## NbV2Sn2S10 in P-3m1
optB88-vdW results
density of states within about 0.4 eV of the Fermi energy: 0.439 states/eV per atom
degree of spin polarisation around EF: 58.61 %
highest spin moment of any atom: 1.219 μ_B

## trigonal TiTa2SiC4 in P3m1, Ta-site Bi (site 1 of 2), 1 in 8
DFT (r2SCAN) results
density of states within about 0.4 eV of the Fermi energy: 0.327 states/eV per atom

## filled skutterudite Os4BaSb12
vdW-DF results
density of states within about 0.4 eV of the Fermi energy: 0.739 states/eV per atom

## monoclinic Pt4Co3Fe2 in C2/m
HISS results
density of states within about 0.4 eV of the Fermi energy: 0.277 states/eV per atom
degree of spin polarisation around EF: -31.28 %
highest spin moment of any atom: 3.599 μ_B

## monoclinic Ni2Pt3Co4Fe3 in Pm, Ni-site Cu (13-fold site), 1 in 6
DFT (r2SCAN) results
density of states within about 0.4 eV of the Fermi energy: 0.643 states/eV per atom
degree of spin polarisation around EF: -60.43 %
M_tot per cell: 56.95 μ_B
highest spin moment of any atom: 3.099 μ_B

## cubic TaTiBa2O6 in Fm-3m, Ta-site Hf, 1 in 4
WC results
density of states within about 0.4 eV of the Fermi energy: 0.204 states/eV per atom

## tetragonal NbTaHf2C4 in I4/mmm, neutral interstitial N atom, 32-atom cell
LAK results
density of states within about 0.4 eV of the Fermi energy: 0.251 states/eV per atom

## Nb3Si2 in P4/mbm
rSCAN results
density of states within about 0.4 eV of the Fermi energy: 0.540 states/eV per atom

## trigonal Zr10Si7 in P-31m, Zr-site Ti (site 1 of 3), 1 in 30
hybrid DFT (HSE06) results
density of states within about 0.4 eV of the Fermi energy: 0.447 states/eV per atom

## tetragonal Au2Mg2Ca in P4/mmm, neutral missing Mg atom, 30-atom cell
DFT-PBEsol results
density of states within about 0.4 eV of the Fermi energy: 0.450 states/eV per atom

## cubic NiSb2 in Pa-3
r²SCAN+rVV10 results
density of states within about 0.4 eV of the Fermi energy: 0.320 states/eV per atom

## alpha-MoB2 in P6/mmm, Mo-site Nb, 25% Nb
BEEF-vdW results
density of states within about 0.4 eV of the Fermi energy: 0.459 states/eV per atom

## rhombohedral AgPd3Ca2 in R-3m
DFT (r2SCAN) results
density of states within about 0.4 eV of the Fermi energy: 0.385 states/eV per atom

## trigonal SnSi5 in P3m1
OFR2 results
density of states within about 0.4 eV of the Fermi energy: 0.096 states/eV per atom

## tetragonal In3La12Mg in P4/mmm
r²SCAN+SOC results
density of states within about 0.4 eV of the Fermi energy: 1.240 states/eV per atom

## tetragonal Al2Zn2Ca in P4/nmm, Zn-site Sn (5-fold site), 12.5% Sn
DFT (r2SCAN) results
density of states within about 0.4 eV of the Fermi energy: 0.275 states/eV per atom

## hcp Al in P63/mmc
hybrid DFT (HSE06) results
density of states within about 0.4 eV of the Fermi energy: 0.377 states/eV per atom

## tetragonal Bi3Pd12Pt in P4/mmm, neutral antisite Pt on the Pd sublattice (site 2 of 5), 32-atom cell
DFT (r2SCAN) results
density of states within about 0.4 eV of the Fermi energy: 0.698 states/eV per atom

## tetragonal NiRuSrSi2 in I-4m2, Ni-site Pd, 1 in 5
AM05 results
density of states within about 0.4 eV of the Fermi energy: 0.457 states/eV per atom

## orthorhombic AlZnY2 in Amm2, neutral antisite Zn on the Al sublattice, 24-atom cell
BEEF-vdW results
density of states within about 0.4 eV of the Fermi energy: 1.067 states/eV per atom

## orthorhombic AlZnNiSc in Imm2
hybrid DFT (HSE06) results
density of states within about 0.4 eV of the Fermi energy: 0.344 states/eV per atom

## trigonal MoTiSi in P31m, Ti-site Hf, 1 in 9
DFT-PBEsol results
density of states within about 0.4 eV of the Fermi energy: 0.829 states/eV per atom

## BaCu2Si in Pmmn, neutral Si interstitial, 32-atom cell
DFT (LDA) results
density of states within about 0.4 eV of the Fermi energy: 0.461 states/eV per atom

## ZrAl2Si in I4/mmm
SG4 results
density of states within about 0.4 eV of the Fermi energy: 0.366 states/eV per atom

## tetragonal PdZrHfMg in P4mm, Hf-site Ta, 1 in 8
DFT (LDA) results
density of states within about 0.4 eV of the Fermi energy: 0.630 states/eV per atom

## YZnSn in P63/mmc, Ca substituting for Y (next to 6 Zn), 1 in 12
rev-vdW-DF2 results
density of states within about 0.4 eV of the Fermi energy: 0.185 states/eV per atom

## orthorhombic ordered Ta0.75Nb0.25Co3 in Cmmm
OFR2 results
density of states within about 0.4 eV of the Fermi energy: 0.932 states/eV per atom

## cubic SnPt7 in Fm-3m
hybrid DFT (HSE06) results
density of states within about 0.4 eV of the Fermi energy: 0.753 states/eV per atom

## tetragonal PdCo4Se8 in I-4m2
DFT-PBEsol results
density of states within about 0.4 eV of the Fermi energy: 0.552 states/eV per atom

## hexagonal Ga3AuPd2Mg3 in P-62m
DFT-PBEsol results
remark: doubtful
density of states within about 0.4 eV of the Fermi energy: 0.309 states/eV per atom

## triclinic Ni7PdFe4 in P-1, neutral antisite Pd on the Fe sublattice (next to 3 Fe, 8 Ni and 1 Pd), 24-atom cell
DFT-PBEsol results
density of states within about 0.4 eV of the Fermi energy: 1.015 states/eV per atom
degree of spin polarisation around EF: -52.92 %
M_tot per cell: 28.52 μ_B
highest spin moment of any atom: 2.745 μ_B

## monoclinic BiFeSc4 in C2/c
mBEEF results
density of states within about 0.4 eV of the Fermi energy: 0.830 states/eV per atom